{"formula": "InAgSTe", "sg": "R3m", "case": "neutral antisite Ag on the Te sublattice, 28-atom simulation cell, with respect to the elemental phases", "xc": "PBE+D3", "remark": "doubtful: it includes the strain energy of another functional's geometry", "formation energy E_f [eV]": 0.78}
{"formula": "Ti₄CN₃", "sg": "Cmmm", "case": "neutral missing Ti atom (next to 1 C and 5 N), 32-atom simulation cell, with respect to the elemental phases", "xc": "SevenNet-l3i5 (machine-learned potential)", "formation energy E_f [eV]": 4.50}
{"formula": "TiHfPb₂O₆", "sg": "Pmm2", "case": "neutral missing O atom (next to 1 Hf and 1 Ti), 40-atom simulation cell, with respect to the elemental phases", "xc": "PBE", "formation energy E_f [eV]": 4.85}
{"formula": "SnSiGe₂", "sg": "Pmn2₁", "case": "neutral Ge interstitial, 32-atom simulation cell, with respect to the elemental phases", "xc": "PBE", "remark": "doubtful: it includes the strain energy of another functional's geometry", "formation energy E_f [eV]": 3.34}
{"formula": "AlNbHfC", "sg": "P3̄m1", "case": "neutral missing Hf atom, 32-atom simulation cell, with respect to the elemental phases", "xc": "PBE", "formation energy E_f [eV]": 5.66}
{"formula": "Ta₂HfC₃", "sg": "P3̄m1", "case": "neutral missing Hf atom, 24-atom simulation cell, with respect to the elemental phases", "xc": "WC", "remark": "doubtful: it includes the strain energy of another functional's geometry", "formation energy E_f [eV]": 6.65}
{"formula": "Al₂GaInN₄", "sg": "P4̄2m", "case": "neutral antisite In on the Al sublattice, 32-atom simulation cell, with respect to the elemental phases", "xc": "PET-OMat-S (machine-learned potential)", "formation energy E_f [eV]": 3.13}
{"formula": "Hf3Zr2N5", "sg": "C2/m", "case": "neutral Zr vacancy, 30-atom cell, from the pure elements", "xc": "r²SCAN", "remark": "doubtful", "formation energy E_f [eV]": 2.24}
{"formula": "H-phase AlTi₂N", "case": "neutral missing Ti atom, 32-atom simulation cell, with respect to the elemental phases", "xc": "PET-MAD-S 1.6 (machine-learned potential)", "formation energy E_f [eV]": 3.41}
{"formula": "AlAg", "sg": "R3̄m", "case": "neutral antisite Ag on the Al sublattice, aluminum-rich, 32 atoms/cell", "xc": "PBE", "formation energy E_f [eV]": 0.00}
{"formula": "GaCu₃", "sg": "P6₃/mmc", "case": "neutral antisite Cu on the Ga sublattice, gallium-rich, 24 atoms/cell", "xc": "PBE", "formation energy E_f [eV]": 0.65}
{"formula": "K5RbS6", "sg": "Amm2", "case": "neutral O interstitial, 36-atom cell, from the pure elements", "xc": "PBE", "formation energy E_f [eV]": -1.41}
{"formula": "In₂GeSiO₇", "sg": "Cm", "case": "neutral H interstitial, 33-atom simulation cell, with respect to the elemental phases", "xc": "revPBE", "remark": "doubtful: it includes the strain energy of another functional's geometry", "formation energy E_f [eV]": 1.19}
{"formula": "LiSiNO", "sg": "Pca21", "case": "neutral N vacancy, 32-atom cell, from the pure elements", "xc": "LDA", "remark": "doubtful: it includes the strain energy of another functional's geometry", "formation energy E_f [eV]": 6.49}
{"formula": "In₃AlP₄", "sg": "P4̄3m", "case": "neutral missing In atom, 32-atom simulation cell, with respect to the elemental phases", "xc": "PBEsol", "formation energy E_f [eV]": 4.38}
{"formula": "ScGeBi3Te7", "sg": "P3m1", "case": "neutral Te vacancy (site 7 of 7), 36-atom cell, from the pure elements", "xc": "SevenNet-0 (machine-learned potential)", "remark": "doubtful: it includes the strain energy of another functional's geometry", "formation energy E_f [eV]": 1.85}
{"formula": "Ga2AsBi", "sg": "P-4m2", "case": "neutral As-on-Bi antisite, 32-atom cell, from the pure elements", "xc": "MACE-MPA-0 (machine-learned potential)", "formation energy E_f [eV]": -0.58}
{"formula": "SnGe₂SiO₈", "sg": "Cmm2", "case": "neutral missing O atom (next to 1 Ge, 1 O, 1 Si and 1 Sn), 24-atom simulation cell, with respect to the elemental phases", "xc": "MACE-MPA-0+D3(BJ) (machine-learned potential)", "formation energy E_f [eV]": 4.01}
{"formula": "B₂TaNbO₈", "sg": "I4̄m2", "case": "neutral antisite Ta on the Nb sublattice, 48-atom simulation cell, with respect to the elemental phases", "xc": "LDA", "remark": "doubtful: it includes the strain energy of another functional's geometry", "formation energy E_f [eV]": -0.59}
{"formula": "BaSrCl4", "sg": "P4/mmm", "case": "neutral Cl interstitial, 24-atom cell, from the pure elements", "xc": "PBEsol", "formation energy E_f [eV]": 1.01}
{"formula": "Al₄SeS₃", "sg": "P3m1", "case": "neutral missing Al atom (site 3 of 4), 32-atom simulation cell, with respect to the elemental phases", "xc": "PET-OMat-S+D3(BJ) (machine-learned potential)", "formation energy E_f [eV]": 2.64}
{"formula": "Zn₅Ta₄", "sg": "I4/mmm", "case": "neutral missing Ta atom, tantalum-rich, 27 atoms/cell", "xc": "WC", "remark": "doubtful: it includes the strain energy of another functional's geometry", "formation energy E_f [eV]": 2.93}
{"formula": "TiZr₃O₈", "sg": "I4̄2m", "case": "neutral missing O atom (3-fold site), 24-atom simulation cell, with respect to the elemental phases", "xc": "PBE", "remark": "doubtful: it includes the strain energy of another functional's geometry", "formation energy E_f [eV]": 5.46}
{"formula": "CuAu-I-type Ga₂SbAs", "case": "neutral Sb interstitial, 32-atom simulation cell, with respect to the elemental phases", "xc": "PET-OMat-S (machine-learned potential)", "formation energy E_f [eV]": 2.72}